First-principles data

PET-MAD-S 1.6 (machine-learned potential) predicts that In2Pd4LuMg (space group R-3m) (+1.5% uniaxial strain along [0001]) has a strain energy of 1.707 meV per atom and a σ_uniaxial (tensile > 0) of 2.062 GPa. SG4 predicts that ordered Si0.5Sn0.5 (space group P-3m1) (-1% uniaxial strain along [11-20]) has a strain energy of 0.867 meV per atom and a σ_uniaxial (tensile > 0) of -1.037 GPa.